First-principles data

Task: estimate the RPBE result for a Ge dangling bond (backed by three O) near the interface of GeO2 on Ge(001) (3.7 Å into the amorphous GeO2 from interface 2, total charge 0, reaction: Ge• + H2 → Ge-H + H) (remark: one path at one site in one model; not checked against measurements).
Answer: energy of the reaction-path starting point relative to the neutral dangling bond and H2 at infinite separation 0.08 eV, saddle-point energy relative to the neutral dangling bond and H2 at infinite separation 1.64 eV, EFS relative to neutral DB + H2(g) 1.46 eV and ΔE_rxn (separated reactants → separated products) 1.36 eV

Q: What does HISS give for a Ga dangling bond back-bonded to three N atoms near the SiO2/GaN(1-100) interface (0.7 Å into the GaN from interface 2, total charge 0, reaction: Ga• + H2 → Ga-H + H) (remark: one path at one site in one model; not checked against measurements)?
A: The energy of the reaction-path starting point relative to the neutral dangling bond and H2 at infinite separation is 0.10 eV, the EFS relative to neutral DB + H2(g) is 1.18 eV and the ΔE_rxn (separated reactants → separated products) is 1.10 eV.

Q: What does HISS give for a Ga dangling bond back-bonded to three N atoms near the Si3N4/GaN(1-100) interface (0.7 Å into the GaN from interface 1, total charge 0, reaction: Ga• + H2 → Ga-H + H) (remark: one path at one site in one model; not checked against measurements)?
A: The energy of the reaction-path starting point relative to the neutral dangling bond and H2 at infinite separation is 0.51 eV and the ΔE_rxn (separated reactants → separated products) is 1.37 eV.